Computed values

r2SCAN gives cubic Ti-Nb-Mo compound TiNb2Mo [No. 225] a second-order elastic constant C11 of 261 GPa, a second-order elastic constant C12 of 129 GPa and a second-order elastic constant C44 of 28.0 GPa.